First-principles data

Crystal  Space group  Case  Theory  Remark  IP [eV]  measured
InS  P6_3/mmc, No. 194  freestanding sheet, 2-layer-thick film  RPBE+D3(BJ)  -  6.17  -
ordered In0.5Ga0.5P(11-20) surface  P3m1, No. 156  film 6.0 angstroms in thickness  r²SCAN+D3(BJ)  -  5.73  -
zinc-blende InSb(110) surface  F-43m, No. 216  film 11.7 angstroms in thickness  LDA  -  4.74  ionisation energy 4.77 eV (single crystal, (110) face, 300 K, p-type, 5e14 cm-3, photoelectric emission)
Nb2HfO6(001) surface  P4_2/mnm, No. 136  film 9.0 angstroms in thickness  PBEsol  doubtful: the cells may differ in a second way, such as a distortion that only some of them made, so their differences needn't come from the stated change  4.54  -
SnSiGe2  R3m  (11-20) surface, 4.1 Å film, hydrogen-capped  PBEsol  -  4.95  -
HfSnS4  C2/m  sheet, 3 layers  PBEsol  -  6.58  -
MnP2GeSe6  C2  sheet, 1 layer  rev-vdW-DF2  -  5.23  -
ordered Mg0.5Zn0.5Se(10-10) surface  P6_3mc, No. 186  film 7.2 angstroms in thickness  HSE06  -  6.52  -
In2GaAl2P5  R3m  (11-20) surface, 6.0 Å film  PBE  -  5.36  -
SiO2(010) surface  Cc, No. 9  film 13.2 angstroms in thickness  PBE0@PBE  -  8.31  SiO2 (amorphous): ionisation energy 9.4 eV
ZnWO4  -  (001) film, about 7 Å thick, with S for the outermost O  PBEsol  -  6.82  -
beta-Ga2O3(100) surface  C2/m, No. 12  film 17.9 angstroms in thickness  PBE+D3  -  7.01  -
As2Se3  C2/m, No. 12  freestanding sheet, 2-layer-thick film  LDA  -  5.39  -
Hf2ZrS6  P-31m, No. 162  freestanding sheet, 1 monolayer  LDA  -  6.51  -
GeSc2SeTe3(100) surface  Imm2, No. 44  film 11.4 angstroms in thickness  PBEsol  -  4.74  -
Cd2HgS2Te(11-20) surface  P3m1, No. 156  film 6.4 angstroms in thickness  SCAN  -  5.77  -
HfSiC2(11-20) surface  P3m1, No. 156  film 6.7 angstroms in thickness  PBEsol  -  3.86  -
wurtzite MgTe(11-20) surface  -  film 9.2 angstroms in thickness  HSE06  -  6.45  -
lacunar spinel Mo4GaS8(001) surface  F-43m, No. 216  film 9.7 angstroms in thickness  r²SCAN+D3(BJ)-ATM  doubtful  5.25  -
anatase HfO2(001) surface  I4_1/amd, No. 141  film 13.1 angstroms in thickness  PBEsol  -  5.93  -
ZrO2(010) surface  Pnma, No. 62  film 8.0 angstroms in thickness  HSE06  -  8.32  -
ordered PbS0.5Se0.25Te0.25(11-20) surface  R3m, No. 160  film 11.0 angstroms in thickness  r²SCAN  -  4.80  -
NaAuTe(11-20) surface  P6_3/mmc, No. 194  film 7.1 angstroms in thickness  PBE  -  5.03  -
ZrTiN2O(010) surface  Cc, No. 9  film 8.1 angstroms in thickness  PBE  -  5.71  -